{"compound": "RbPaF6", "space_group": "Fm-3m", "method": "r2SCAN meta-GGA", "volumetric mass density [g/cc]": 3.01, "energy relative to competing phases [meV per atom]": 31, "crystal binding energy relative to isolated atoms [eV/atom]": 5.38}
{"compound": "scheelite-type barium molybdate(VI)", "method": "r2SCAN meta-GGA", "volumetric mass density [g/cc]": 4.91, "energy relative to competing phases [meV per atom]": -116, "crystal binding energy relative to isolated atoms [eV/atom]": 5.93, "experiment": "density = 4.975 g/cm³ (scheelite)"}
{"compound": "NbNaO2", "space_group": "P-6m2, #187", "method": "r2SCAN meta-GGA", "volumetric mass density [g/cc]": 5.60, "energy relative to competing phases [meV per atom]": 14, "crystal binding energy relative to isolated atoms [eV/atom]": 5.75}
{"compound": "SrP2O4F4", "space_group": "C2/c, #15", "method": "r2SCAN+rVV10", "volumetric mass density [g/cc]": 3.70, "energy relative to competing phases [meV per atom]": 9, "crystal binding energy relative to isolated atoms [eV/atom]": 5.12}
{"compound": "PdF4", "space_group": "Fdd2", "method": "r2SCAN meta-GGA", "volumetric mass density [g/cc]": 4.84, "crystal binding energy relative to isolated atoms [eV/atom]": 2.89}
{"compound": "CrW5P2", "space_group": "P-4m2, #115", "method": "r2SCAN meta-GGA", "volumetric mass density [g/cc]": 15.12, "energy relative to competing phases [meV per atom]": 437, "crystal binding energy relative to isolated atoms [eV/atom]": 6.07, "Fermi-level density of states [per eV per atom]": 0.54}
{"compound": "NaSbO3", "space_group": "Fd-3m", "method": "r2SCAN meta-GGA", "volumetric mass density [g/cc]": 4.74, "energy relative to competing phases [meV per atom]": 40, "crystal binding energy relative to isolated atoms [eV/atom]": 4.18, "experiment": "NaSbO3 (brizziite, R-3): density = 4.82 g/cm³ (specific gravity)"}
{"compound": "NiMnSiO5", "space_group": "C2/c", "method": "r2SCAN+U", "volumetric mass density [g/cc]": 4.38}
{"compound": "Ti3MgCN3", "space_group": "Pm-3m, #221", "method": "r2SCAN meta-GGA", "volumetric mass density [g/cc]": 4.78, "energy relative to competing phases [meV per atom]": -13, "crystal binding energy relative to isolated atoms [eV/atom]": 6.26, "Fermi-level density of states [per eV per atom]": 0.15}
{"compound": "MgAgSb (magnesium silver antimonide)", "space_group": "P-62m, #189", "method": "r2SCAN meta-GGA", "volumetric mass density [g/cc]": 6.26, "energy relative to competing phases [meV per atom]": 91, "crystal binding energy relative to isolated atoms [eV/atom]": 2.57, "Fermi-level density of states [per eV per atom]": 0.12}
{"compound": "Ni3PdTe4", "space_group": "P-3m1", "method": "r2SCAN meta-GGA", "volumetric mass density [g/cc]": 8.60, "energy relative to competing phases [meV per atom]": 54, "crystal binding energy relative to isolated atoms [eV/atom]": 3.58, "Fermi-level density of states [per eV per atom]": 0.60}
{"compound": "Ga3Ni2Ca", "space_group": "Cmcm, #63", "method": "r2SCAN meta-GGA", "volumetric mass density [g/cc]": 6.28, "energy relative to competing phases [meV per atom]": -24, "crystal binding energy relative to isolated atoms [eV/atom]": 3.83, "Fermi-level density of states [per eV per atom]": 0.48}